{"formula": "Ta-doped β-Ga2O3 (C2/m, 4.17% of Ga sites substituted, 1.6×10²¹ cm⁻³)", "case": "periodic supercell, dopant charge state q = 0, site next to 6 O, undoped r2SCAN cell parameters, site point group m, SOC not included", "xc": "TASK on r²SCAN geometries", "remark": "not checked against measurements; dopant states pin the Fermi level, so the carrier count is an estimate", "mean energy of the minority-spin Ta d level in the conduction band (above the valence band edge) [eV]": 6.61, "bottom of the minority-spin Ta d level in the conduction band (above the valence band edge) [eV]": 6.32, "top of the minority-spin Ta d level in the conduction band (above the valence band edge) [eV]": 6.99, "filling of the minority-spin Ta d level in the conduction band [%]": 0.0, "share on Ta of the minority-spin Ta d level in the conduction band [%]": 62}